DFT results

Crystal	System	Method	Shortest bond from adsorbate N to surface Co [Å]	Largest change in C-N bond length on adsorption [Å]
NMe3 adsorbed on bare Co(0001)	coverage 1.19 per nm², intact	r2SCAN+rVV10	2.19	0.026